Compound	Symmetry	Theory	Result
HfSe₂SnTe₂	C2/m, #12	r²SCAN	DOS near E_F (about ±0.2 eV) 0.388 states/eV per atom
Ag3PSe4	Pmn21	PBEsol	incompressibility 48 GPa